Calculated properties

Q: What does PBEsol give for a (310)-oriented Mo₃N₄ surface (space group Pm3̄m) (remark: perhaps lowered by a distortion)?
A: The surface energy is 1.15 J/m².